Simulation summary

Q: What does an optimally tuned hybrid with spin-orbit coupling give for AgMg2AlSe4 in I-42m?
A: The computed band gap is 3.75 eV.